Formula & Space group & Case & Functional & Remark & Formation energy [eV per atom] & measured \\
\hline
AlLaSe$_3$ & R-3c, #167 & - & MACE-MPA-0+D3(BJ) (machine-learned potential) & - & -1.4 & - \\
Al$_8$Ga$_4$AuPtLa$_2$ & I4/mmm, #139 & - & PBEsol & - & -0.6 & - \\
Zn$_2$CuCdSe$_4$ & I-42m, #121 & - & r2SCAN & - & -0.6 & - \\
BaCuAsF & P4/nmm & - & PET-MAD-S 1.6 (machine-learned potential) & - & -2.0 & - \\
V2PdCu & P4/mmm & - & r2SCAN+SOC & - & -0.1 & - \\
WZr$_2$C$_2$ & P4/mbm, #127 & - & PET-MAD-S 1.6 (machine-learned potential) & - & -0.4 & - \\
ReNiS$_4$ & Cmmm, #65 & - & PBEsol & - & -0.2 & - \\
Zn$_3$Cd$_2$S$_4$Te & R3m, #160 & - & PET-OMAD-S (machine-learned potential) & - & -0.6 & - \\
Au$_2$Pt$_3$Ti & Cmmm, #65 & - & rev-vdW-DF2 & doubtful: it includes the strain energy of another functional's geometry & -0.5 & - \\
Zn$_3$Cd$_2$MgTe$_6$ & Pmm2, #25 & - & SCAN & doubtful: it includes the strain energy of another functional's geometry & -0.6 & - \\
Ga$_7$P$_6$Sb & R3m, #160 & - & SevenNet-0 (machine-learned potential) & - & -0.4 & - \\
Cd$_4$SSe$_3$ & P4/mmm, #123 & - & PBEsol & - & -0.5 & - \\
Cr$_2$La$_2$CSi$_2$ & I4/mmm, #139 & - & PET-OMat-S (machine-learned potential) & - & -0.5 & - \\
Pd$_3$PtFe$_4$ & P4/mmm, #123 & - & HSE06 & doubtful: it includes the strain energy of another functional's geometry & -0.4 & - \\
AuS & C2/m, #12 & - & RPA@r2SCAN & - & -0.1 & - \\
CuZnCa$_2$O$_4$ & Cmmm, #65 & - & r2SCAN & - & -2.1 & - \\
PbHgTe$_2$ & P-4m2, #115 & - & PBEsol & - & -0.1 & - \\
BeKP & P6$_3$/mmc, #194 & - & MACE-MPA-0 (machine-learned potential) & - & -0.4 & - \\
Hg$_2$TlRbSb$_2$ & P-3m1, #164 & - & vdW-DF2 & - & -0.1 & - \\
Au$_2$In$_3$Cu$_2$ & C2/m, #12 & - & PBEsol & - & 0.0 & - \\
Ag2BiGaS4 & I-42m & - & r2SCAN & - & -0.4 & - \\
Na$_3$ClI$_2$ & Imm2, #44 & - & PBEsol & - & -1.5 & - \\
In$_3$Zr$_5$ & Cmmm, #65 & - & r2SCAN & - & -0.3 & - \\
Ni$_3$Ti & I4/mmm, #139 & - & PBEsol & - & -0.4 & Ni3Ti (P63/mmc): formation enthalpy -140.3 kJ/mol \\
Sn₂ReS₃Se₃ & Cm, #8 & - & r2SCAN+SOC & doubtful: it includes the strain energy of another functional's geometry & -0.2 & - \\
MoPbF$_6$ & R-3, #148 & - & GAM & - & -2.5 & - \\
AlCu$_2$BSe$_4$ & I-4, #82 & - & OFR2 & - & -0.4 & - \\
Hf$_2$PbSrO$_6$ & Pmma, #51 & ordered, space group Pmma, 33% unlike pairs & r2SCAN & - & -3.3 & - \\
MnCa$_2$Cl$_6$ & R-3, #148 & - & rev-vdW-DF2 & - & -2.1 & - \\
SiGe3 & I-42d & - & r2SCAN & - & 0.0 & - \\
RbBaHgBi & F-43m & - & RPA@r2SCAN & - & -0.7 & - \\
AlAg$_7$ & Pmmm, #47 & - & LAK & - & 0.0 & - \\